[r2SCAN+rVV10] orthorhombic germanium selenide, germanium-site vanadium: number of singly occupied orbitals in the 0 charge state = 3, number of singly occupied orbitals in the -2 charge state = 3, μ_V in the PAW sphere at defect charge state q = 0 = 2.52 Bohr magnetons, μ_V in the PAW sphere at defect charge state q = -2 = 2.39 Bohr magnetons
[r²SCAN] cubic boron arsenide in F4̄3m, Bi_B: number of singly occupied orbitals in the +2 charge state = 0.0, number of singly occupied orbitals in the +1 charge state = 1, number of singly occupied orbitals in the 0 charge state = 0.0, μ_Bi in the PAW sphere at defect charge state q = +1 = 0.01 Bohr magnetons
[r²SCAN] magnesium aluminate spinel in Fd3̄m, Pt_Mg (remark: the spin is unsure): number of singly occupied orbitals in the +3 charge state = 1, number of singly occupied orbitals in the +2 charge state = 2, number of singly occupied orbitals in the +1 charge state = 3, number of singly occupied orbitals in the 0 charge state = 2, number of singly occupied orbitals in the -1 charge state = 1, number of singly occupied orbitals in the -2 charge state = 0.0
[r²SCAN] alpha-quartz silica in P3₂21, P_O: number of singly occupied orbitals in the +4 charge state = 1
[r²SCAN] ferroelectric lithium niobate, Moᵢ (remark: the spin is unsure; a lower state may be missing; the guest may have taken a host atom's site): number of singly occupied orbitals in the +2 charge state = 2
[r2SCAN+rVV10] galena (lead(II) sulfide) in Fm3̄m, W_Pb (remark: the spin is unsure): number of singly occupied orbitals in the +4 charge state = 0.0, number of singly occupied orbitals in the +3 charge state = 1, number of singly occupied orbitals in the +2 charge state = 2, μ_W in the PAW sphere at defect charge state q = +3 = 0.93 Bohr magnetons, μ_W in the PAW sphere at defect charge state q = +2 = 1.68 Bohr magnetons
[r²SCAN] CuAu-ordered GaAlAs₂ in P4̄m2, Rh_Al, atomically ordered alloy (remark: the spin is unsure): number of singly occupied orbitals in the +2 charge state = 0.0, number of singly occupied orbitals in the +1 charge state = 1, number of singly occupied orbitals in the -1 charge state = 3, number of singly occupied orbitals in the -2 charge state = 2, μ_Rh in the PAW sphere at defect charge state q = +1 = 0.42 Bohr magnetons, μ_Rh in the PAW sphere at defect charge state q = -1 = 1.38 Bohr magnetons
[r²SCAN] Ga3AlP4 in P-43m, interstitial Ta, an ordered alloy (remark: the spin is unsure; a lower state may be missing): number of singly occupied orbitals in the +4 charge state = 1, number of singly occupied orbitals in the +2 charge state = 3, number of singly occupied orbitals in the +1 charge state = 2, number of singly occupied orbitals in the 0 charge state = 1, number of singly occupied orbitals in the -1 charge state = 0.0, μ_Ta in the PAW sphere at defect charge state q = +4 = 0.35 Bohr magnetons